LaFe5 (P6/mmm) by vdW-DF-C09 → net magnetic moment μ 1.57 Bohr magnetons per atom